Calculated properties

Q: What does r2SCAN+rVV10 on rev-vdW-DF2 geometries give for an ordered monolayer of the thiol C10H5F17S (R-SH → RS* + H*, R = 1H,1H,2H,2H-perfluorodecyl, H* on a surface anion) on bare α-Al2O3(1-102) (2.74 molecules per nm², 2 per cell) (remark: this kind of calculation missed its lab check; such changes were mostly too negative)?
A: The change in work function on coating (the step in the vacuum level, with no band bending) is 0.60 eV.

Task: estimate the r2SCAN + SOC + a Boltzmann size-effect model result for Nb<sub>5</sub>B<sub>6</sub> (space group Cmmm) (averaged over orientations, single crystal with fully diffuse surfaces, with the a axis shorter than b) (remark: not checked against measurements; its bulk resistivity comes from a calculation that missed its lab check).
Answer: square-wire resistivity at 295 K (5 nm wide) 37.9 μΩ cm, square-wire resistivity at 295 K (10 nm wide) 25.0 μΩ cm, square-wire resistivity at 295 K (20 nm wide) 18.5 μΩ cm and square-wire resistivity at 295 K (50 nm wide) 14.7 μΩ cm

Q: What does RPBE//rev-vdW-DF2 give for the reaction Mo((CH3)3CN)2(N(CH3)2)2* → Mo((CH3)3CN)(N(CH3)2)2* + (CH3)3CN* on Si-terminated Mo5Si3(110) (remark: the reactant is unbound in this method, so this means little)?
A: The activation barrier from the adsorbed reactant is 2.28 eV.

Task: estimate the rev-vdW-DF2 result for the reaction Ru(cymene)(tmm)* → Ru(CH2C(CH)CH2)(cymene)* + H* on Ru(0001) precovered with 7.5 CO per nm² (1.59 nm² cell, cymene: p-cymene, tmm: trimethylenemethane) (remark: this method missed its lab check on clean surfaces' barriers; a lower path may have been missed; any barrier to entering the layer is left out).
Answer: energy of the transition state relative to the gas-phase reactant -1.51 eV